Calculated properties

Compound, Case, Theory, Remark, Result
first transition state in the aqueous cleavage of the Si-O bond of Si(OH)2-O in the ring Si(OH)2O(SiH2O)3 (a cluster model of SiO2) by F⁻ with NH4⁺, "3 further explicit waters, etchant at 1 mol/L, its parts already together, associative path; at this point: Si-F forms", B3LYP-D4/C-PCM, -, Si–O distance to the leaving group 1.665 Å; magnitude of the imaginary wavenumber 154 cm⁻¹; forming Si–F bond distance 2.233 Å; angle between the forming bond and the leaving-group bond 177 °
reaction Ir(hfac)* + H* → Ir* + Hhfac* on Ir(100), "Hhfac: hexafluoroacetylacetone (enol), hfac: hexafluoroacetylacetonate", RPBE//rev-vdW-DF2, "only an estimate, as no saddle converged", activation barrier from reactants adsorbed at infinite separation 0.84 eV